First-principles data

## orthorhombic MnPd3Au5 in Imm2
r2SCAN results
density ρ: 15.35 g/cm³
ΔE vs. competing phases: 10 meV per atom
E_coh per atom: 3.83 eV/atom
D(EF): 0.31 per eV per atom

## rhombohedral Fe6PdCuAl8 in R3m
r2SCAN results
density ρ: 5.68 g/cm³
ΔE vs. competing phases: 41 meV per atom
E_coh per atom: 4.34 eV/atom
D(EF): 0.55 per eV per atom

## Y4MnN5 in Cmcm
r2SCAN results
density ρ: 5.59 g/cm³
ΔE vs. competing phases: 187 meV per atom
E_coh per atom: 5.86 eV/atom
D(EF): 0.13 per eV per atom

## LiSrCuO2 in P4122
r2SCAN results
density ρ: 4.68 g/cm³
ΔE vs. competing phases: 110 meV per atom
E_coh per atom: 4.46 eV/atom

## monoclinic LaHfSbO6 in P2_1/m
r2SCAN+rVV10 results
density ρ: 7.39 g/cm³
E_coh per atom: 6.45 eV/atom

## monoclinic PdCrSe3 in P2_1/m
r2SCAN+rVV10 results
density ρ: 6.69 g/cm³
ΔE vs. competing phases: 34 meV per atom
E_coh per atom: 3.82 eV/atom
D(EF): 0.34 per eV per atom

## Li6Ni2CuN3 in C2/m
r2SCAN results
density ρ: 3.45 g/cm³
ΔE vs. competing phases: 11 meV per atom
E_coh per atom: 3.47 eV/atom
D(EF): 0.03 per eV per atom

## orthorhombic TiTeF8 in Pbca
r2SCAN+rVV10 results
density ρ: 3.91 g/cm³
ΔE vs. competing phases: 3 meV per atom
E_coh per atom: 4.41 eV/atom